DFT results

Crystal; Space group; Theory; Remark; Result
MgZr2N; R3m; PET-OMat-S (machine-learned potential); -; "G_VRH 45.18 GPa; Young's modulus (Voigt–Reuss–Hill average) 114.6 GPa; elastic constant C11 167.2 GPa; elastic constant C12 46.43 GPa; elastic constant C13 43.25 GPa; elastic constant C33 143.0 GPa"
Rb2Ra2S3; C2/m; PET-MAD-S 1.6 (machine-learned potential); -; "G_VRH 10.79 GPa; Young's modulus (Voigt–Reuss–Hill average) 27.96 GPa; highest Gamma-point phonon wavenumber of the calculated cell 231.6 1/cm; Poisson's ratio (Hill) 0.295; longitudinal acoustic velocity (polycrystalline average) 3.036 km/s; S-wave velocity of the polycrystalline material 1.636 km/s"
ordered Ba0.2Sr0.8O; C2/m; rigid-ion Morse (force field); -; "G_VRH 38.19 GPa; Young's modulus (Voigt–Reuss–Hill average) 97.12 GPa; Poisson's ratio (Hill) 0.271; longitudinal acoustic velocity (polycrystalline average) 4.786 km/s; S-wave velocity of the polycrystalline material 2.681 km/s; elastic-constant Debye temperature TD 340.6 K"
ordered Mg1.5Hg0.5MnSe3; P3m1; PBEsol; not the ground state; "G_VRH 13.29 GPa; Young's modulus (Voigt–Reuss–Hill average) 36.68 GPa; elastic constant C11 71.14 GPa; elastic constant C12 45.39 GPa; elastic constant C13 38.48 GPa; elastic constant C33 70.50 GPa"
ordered Cs0.5Rb0.5LiS; P4mm; PET-OMat-S (machine-learned potential); -; "G_VRH 13.08 GPa; Young's modulus (Voigt–Reuss–Hill average) 31.61 GPa; elastic constant C11 40.94 GPa; elastic constant C12 12.32 GPa; elastic constant C13 11.90 GPa; elastic constant C33 19.32 GPa"
ordered GaTe0.5Se0.5; P-6m2; optPBE-vdW; -; "G_VRH 14.64 GPa; Young's modulus (Voigt–Reuss–Hill average) 36.38 GPa; elastic constant C11 71.42 GPa; elastic constant C12 17.45 GPa; elastic constant C13 9.15 GPa; elastic constant C33 25.57 GPa"
RuAg4; R-3m; MACE-MPA-0 (machine-learned potential); -; "G_VRH 36.53 GPa; Young's modulus (Voigt–Reuss–Hill average) 98.47 GPa; elastic constant C11 188.9 GPa; elastic constant C12 93.75 GPa; elastic constant C13 60.67 GPa; elastic constant C33 169.4 GPa"
Na2CaCl4; C2/m; PBEsol; -; "G_VRH 7.87 GPa; Young's modulus (Voigt–Reuss–Hill average) 20.91 GPa; Poisson's ratio (Hill) 0.328; longitudinal acoustic velocity (polycrystalline average) 3.803 km/s; S-wave velocity of the polycrystalline material 1.925 km/s"
Ga4B2N4AsP; Cm; PET-MAD-S 1.6+D3(BJ) (machine-learned potential); -; "G_VRH 111.2 GPa; Young's modulus (Voigt–Reuss–Hill average) 275.5 GPa; highest Gamma-point phonon wavenumber of the calculated cell 832.9 1/cm; mixing energy relative to Ga2BN2P and Ga2BN2As in the Imm2 structure 1.956 meV atom⁻¹; Poisson's ratio (Hill) 0.239; empirically estimated Vickers hardness 16.80 GPa"
Ca2Al2O5; Fmmm; PBEsol; -; "G_VRH 72.34 GPa; Young's modulus (Voigt–Reuss–Hill average) 185.3 GPa; Poisson's ratio (Hill) 0.281; longitudinal acoustic velocity (polycrystalline average) 8.245 km/s; S-wave velocity of the polycrystalline material 4.553 km/s; elastic-constant Debye temperature TD 672.7 K"
CrPt5; P-62m; SevenNet-l3i5 (machine-learned potential); not the ground state; "G_VRH 53.48 GPa; Young's modulus (Voigt–Reuss–Hill average) 147.9 GPa; elastic constant C11 296.8 GPa; elastic constant C12 190.4 GPa; elastic constant C13 157.7 GPa; elastic constant C33 287.6 GPa"
ordered ZnS0.8Te0.2; I-4m2; PET-OMAD-S (machine-learned potential); -; "G_VRH 30.79 GPa; Young's modulus (Voigt–Reuss–Hill average) 80.48 GPa; elastic constant C11 121.7 GPa; elastic constant C12 32.47 GPa; elastic constant C13 56.43 GPa; elastic constant C33 91.30 GPa"